compound & symmetry & case & functional & remark & result & lab value \\
\hline
TaTi3C2Ge2 & Pmm2 & +1.6% uniaxial strain along [001] & DFT (PBEsol) & - & 589 nm reflectivity 48.98 %; 589 nm refractive index 3.823; optical constant k at λ = 589 nm 2.591; 193 nm refractive index 1.544; optical constant k at λ = 193 nm 2.533 & - \\
WV2C & Cmcm & on the lattice of NbV2C & DFT (PBEsol) & - & 589 nm reflectivity 54.07 %; 589 nm refractive index 3.533; optical constant k at λ = 589 nm 3.197; 193 nm refractive index 1.753; optical constant k at λ = 193 nm 2.409 & - \\
V2NbC & #63 & - & SCAN & - & 589 nm reflectivity 53.88 %; 589 nm refractive index 4.029; optical constant k at λ = 589 nm 3.107; 193 nm refractive index 1.628; optical constant k at λ = 193 nm 2.588 & - \\
Cr2GaC MAX phase & P63/mmc & -3% biaxial strain in the (0001) plane, other dimensions held & DFT (r2SCAN) & - & 589 nm reflectivity 41.44 %; 589 nm refractive index 3.906; optical constant k at λ = 589 nm 1.616; 193 nm refractive index 2.405; optical constant k at λ = 193 nm 3.237 & - \\
SnAg & #65 & - & MS1 & - & 589 nm reflectivity 79.28 %; 589 nm refractive index 1.398; 193 nm refractive index 0.698; optical constant k at λ = 193 nm 1.686 & - \\
In5BP3Sb3 & #156 & - & DFT (PBEsol) & - & 589 nm reflectivity 41.95 %; 589 nm refractive index 4.099; optical constant k at λ = 589 nm 1.498; 193 nm refractive index 0.867; optical constant k at λ = 193 nm 2.229 & - \\
MnP-type SnPd & - & - & DFT (PBEsol) & - & 589 nm reflectivity 60.69 %; 589 nm refractive index 3.135; optical constant k at λ = 589 nm 3.848; optical constant k at λ = 193 nm 1.978 & - \\
W3MoMn8 & P3m1 & - & DFT (PBEsol) & doubtful: two programs disagree under PBEsol & 589 nm reflectivity 63.58 %; optical constant k at λ = 589 nm 4.192; optical constant k at λ = 193 nm 2.745 & - \\
Al2CaSrO5 & #8 & - & HSE06+BSE & - & 589 nm reflectivity 8.478 %; 589 nm refractive index 1.821 & - \\
AgCu5P & #123 & [110]–[001] shear strain: +6.75% & SOGGA & - & 589 nm reflectivity 60.15 %; 589 nm refractive index 2.166; optical constant k at λ = 589 nm 3.423; 193 nm refractive index 1.305; optical constant k at λ = 193 nm 1.651 & - \\
MnTe2 & Cmce & - & r2SCAN+rVV10 & - & 589 nm reflectivity 45.58 %; 589 nm refractive index 2.638; optical constant k at λ = 589 nm 2.481; 193 nm refractive index 1.637; optical constant k at λ = 193 nm 1.302 & - \\
Pd5Ni5V2 & #47 & same cell size and shape as Nb2Ni5Pd5 & DFT (r2SCAN) & doubtful & 589 nm reflectivity 70.29 %; 589 nm refractive index 2.886; optical constant k at λ = 589 nm 4.874; 193 nm refractive index 0.885; optical constant k at λ = 193 nm 1.902 & - \\
Ag2O (silver oxide) & #62 & - & mTASK & - & 589 nm reflectivity 27.88 %; 589 nm refractive index 2.735; optical constant k at λ = 589 nm 1.104; 193 nm refractive index 1.470; optical constant k at λ = 193 nm 1.248 & Ag2O (Pn-3m): refractive index 2.7 \\
Y2Zn17 & R-3m & -1.2% biaxial strain in the (0001) plane & DFT (r2SCAN) & - & 589 nm reflectivity 57.31 %; 589 nm refractive index 3.756; optical constant k at λ = 589 nm 3.546; 193 nm refractive index 0.515; optical constant k at λ = 193 nm 2.232 & - \\
AgCuSeO4 & I-4 & - & DFT (r2SCAN) & - & 589 nm reflectivity 14.96 %; 589 nm refractive index 2.015; optical constant k at λ = 589 nm 0.622; 193 nm refractive index 1.741; optical constant k at λ = 193 nm 0.871 & - \\
PdPt2Ta & #59 & - & DFT (PBEsol) & - & 589 nm reflectivity 54.20 %; 589 nm refractive index 4.538; optical constant k at λ = 589 nm 2.994; 193 nm refractive index 1.315; optical constant k at λ = 193 nm 2.257 & - \\
Pt2Ge2SSe3 & I4/mmm & at 4 GPa & DFT (r2SCAN) & - & 589 nm reflectivity 66.45 %; 589 nm refractive index 2.659; optical constant k at λ = 589 nm 4.280; 193 nm refractive index 0.935; optical constant k at λ = 193 nm 1.848 & - \\
Hf2PbSrO6 & #44 & (100)-plane biaxial strain: -1.5% & HSE06+BSE & - & 589 nm reflectivity 16.92 %; 589 nm refractive index 2.397 & - \\
Co8WTiTa2 & #115 & - & DFT (r2SCAN) & doubtful: two programs disagree under PBEsol & 589 nm reflectivity 59.03 %; optical constant k at λ = 589 nm 3.701; optical constant k at λ = 193 nm 2.345 & - \\
HfC12 & #225 & - & DFT (r2SCAN) & - & 589 nm reflectivity 63.63 %; 589 nm refractive index 2.819; optical constant k at λ = 589 nm 4.052; 193 nm refractive index 1.383; optical constant k at λ = 193 nm 1.980 & - \\
AgYO3 & #167 & same cell size and shape as YCuO3 & DFT (PBEsol) & - & 589 nm reflectivity 54.88 %; 589 nm refractive index 0.682; optical constant k at λ = 589 nm 1.794; 193 nm refractive index 2.421; optical constant k at λ = 193 nm 0.829 & - \\
Ni2VSi & #11 & 20 GPa & DFT (r2SCAN) & - & 589 nm reflectivity 57.00 %; 589 nm refractive index 3.673; optical constant k at λ = 589 nm 3.512; 193 nm refractive index 1.843; optical constant k at λ = 193 nm 1.995 & - \\
L12 titanium trialuminide & #221 & (001)-plane biaxial strain: -0.75% & DFT (r2SCAN) & - & 589 nm reflectivity 48.64 %; 589 nm refractive index 3.421; optical constant k at λ = 589 nm 2.664; 193 nm refractive index 1.184; optical constant k at λ = 193 nm 3.365 & - \\
simple cubic arsenic & - & - & DFT (r2SCAN) & doubtful: the k-mesh, or the interpolation on it, may be too coarse & 589 nm reflectivity 91.29 %; 589 nm refractive index 1.195; optical constant k at λ = 589 nm 7.075; 193 nm refractive index 0.689; optical constant k at λ = 193 nm 0.665 & As (R-3m): refractive index 3.54 (at 589 nm) \\
Pb4SSe2Te & #22 & - & DFT (PBEsol) & - & 589 nm reflectivity 62.21 %; 589 nm refractive index 5.994; 193 nm refractive index 1.357; optical constant k at λ = 193 nm 1.428 & - \\
Ti3Au5 & P4/mmm & - & BEEF-vdW & - & 589 nm reflectivity 48.76 %; 589 nm refractive index 3.072; optical constant k at λ = 589 nm 2.720; 193 nm refractive index 1.068; optical constant k at λ = 193 nm 2.346 & - \\
Al2BiLaO6 & #164 & - & evGW0+BSE & - & 589 nm reflectivity 13.65 %; 589 nm refractive index 2.172 & - \\
IrGa & Pnma & on the lattice of IrSi & DFT (PBEsol) & - & 589 nm reflectivity 48.84 %; 589 nm refractive index 2.954; optical constant k at λ = 589 nm 2.732; 193 nm refractive index 2.174; optical constant k at λ = 193 nm 1.802 & - \\
fcc gold & - & (111)-plane biaxial strain: -1.5% & DFT (PBEsol) & doubtful: two programs disagree under PBEsol & 589 nm reflectivity 66.40 %; 589 nm refractive index 1.024; optical constant k at λ = 589 nm 2.845; 193 nm refractive index 1.544 & unstrained Au (Fm-3m): refractive index 0.19 (at 950 nm, 298 K) \\
Rb2TeO2F4 & I4/m & -1.5% uniaxial strain along [100] & hybrid DFT (HSE06) & - & 589 nm reflectivity 3.528 %; 589 nm refractive index 1.462; optical constant k at λ = 589 nm 0.000; 193 nm refractive index 1.648; optical constant k at λ = 193 nm 0.090 & - \\
CsAgF4 (cesium tetrafluoroargentate(III)) & #123 & - & MS-PBEl & - & 589 nm reflectivity 21.26 %; 589 nm refractive index 0.650; optical constant k at λ = 589 nm 0.761; 193 nm refractive index 1.260; optical constant k at λ = 193 nm 0.078 & - \\
purple plague (AuAl2) & - & [001]–[110] shear strain: +1.5% & DFT (PBEsol) & - & 589 nm reflectivity 23.45 %; 589 nm refractive index 1.915; optical constant k at λ = 589 nm 1.228; 193 nm refractive index 0.724; optical constant k at λ = 193 nm 1.998 & - \\